1T-SnS₂-monolayer-supported Ag3 cluster, most favorable stacked or standing-up configuration by r2SCAN+rVV10 => minimum Ag–Ag distance within the cluster 2.62 Å, minimum distance to surface S atoms 2.49 Å, Σq_Bader over the cluster atoms 0.59 e, net Hirshfeld spin moment of the cluster 0.0 Bohr magnetons, cluster–substrate binding energy excluding the relaxation of the detached cluster (positive = bound) 3.01 eV
Ag_6 supported on the 0.5 ML (2×1) phase of O chemisorbed in the threefold hollows of Mo(110), most favorable stacked or standing-up configuration by r2SCAN+rVV10 => minimum Ag–Ag distance within the cluster 2.67 Å, minimum distance to surface O atoms 2.38 Å, Σq_Bader over the cluster atoms 0.03 e, net Hirshfeld spin moment of the cluster 0.0 Bohr magnetons, cluster–substrate binding energy excluding the relaxation of the detached cluster (positive = bound) 7.73 eV